DFT results

r2SCAN meta-GGA gives SiB6O11 [C2] a r2SCAN high-frequency relative permittivity of 1.61.